DFT results

Q: What does MACE-MPA-0 (machine-learned potential) give for tetragonal IrSiSr [P4/nmm] (remark: doubtful: it relaxed to a cell whose proportions differ from the given one's by over 8%)?
A: The incompressibility is 39 GPa.

Task: estimate the HSE12 result for FrKCl2 [R-3m].
Answer: calculated band gap 6.19 eV

Task: estimate the GGA-PBEsol result for orthorhombic CHfSiV [Pmn2_1].
Answer: min. optical phonon freq. at Γ (imag. as negative) 91.54 cm-1, EPC constant λ 0.880 and electron mean free path at 300 K 1.777 nm

Q: What does HSE give for ScTiRh [P4/nmm]?
A: The density of states within about 0.2 eV of the Fermi energy is 0.404 states/eV per atom.